crystal	system	theory	bond length from Sn to the ligand's O on N [Å]	shortest bond length from Sn to water [Å]	longest bond length from Sn to water [Å]
aqueous species Sn(NH2OH)(H2O)5²⁺	distorted pentagonal pyramidal, singlet, ligand bound by 1 O on N, protonated at amine N; ligand, in any protonation state: hydroxylamine	B3LYP-D4/C-PCM with no outer waters	2.174	2.490	2.801